{"compound": "CoFe", "space_group": "Cmm2, #35", "system": "+3% biaxial strain in the (010) plane", "method": "PBEsol", "lattice parameter along the a axis [Å]": 2.867, "unit-cell edge length b [Å]": 3.867, "cell parameter along the c axis [Å]": 12.18, "ρ_calc [g/cc]": 8.469, "average distance from each atom to its closest neighbor [Å]": 2.407, "minimum first-shell coordination distance d_min of Co [Å]": 2.407, "observed": "unstrained CoFe (phase not stated): density = 8.3 g/cm³ (Permendur, nominal 50% Co)"}